Simulation summary

According to r2SCAN, Ca3Mn2NiSi3 [P4/nmm] has a theoretical band gap of 0.00 eV.